DFT results

At the rev-vdW-DF2//r2SCAN+rVV10 level, initially bare α-Al2O3(0001), after replacing 7.3 O per nm² by S (1.37 nm² slab cell) (remark: a rebuilt layer, which a real surface needn't reach) shows a vacuum-level shift ΔE_vac from the unmodified surface, with the slab-interior potential as reference of 1.50 eV.